Calculated properties

Within r²SCAN+SOC, the SrMg2AuGa (100) surface in I4mm (t_film = 4.4 Å) is found to have an electronic density of states near the Fermi level (within about 0.2 eV) of 0.612 states/eV per atom.